Si2GeSn (Pmm2) (+0.75% biaxial strain in the (001) plane) was studied in GFN1-xTB (tight binding), where its strain-induced change in total energy equals 0.720 meV/atom and its average in-plane stress (tensile positive) equals 0.646 GPa.